Calculations on the F–Ge complex (F_i–Ge_In) in bixbyite diindium trioxide in Ia-3, no. 206 (charge +1, spin 1/2, on the In site with 6 O at a mean 2.18 Å, about C1 symmetry, nucleus: In with 6 O at 2.12 to 2.31 Å, 4.45 Å from the atom with the most spin) with r2SCAN on HSE06 geometries (remark: a lower, rearranged state exists; the isotropic part lacks core polarization) yield an isotropic ¹¹⁵In hyperfine coupling a of -49.2 MHz and an axial ¹¹⁵In hyperfine coupling b (A∥ = a + 2b) of 3.95 MHz.